DFT results

Compound, Space group, Method, "Phonon-limited TCR at 300 K (r2SCAN, including any SOC correction) [% per K]"
Y2HfN2, #71, "Ziman's formula (on r²SCAN's electron-phonon coupling, with PBEsol's spin-orbit correction)", 0.418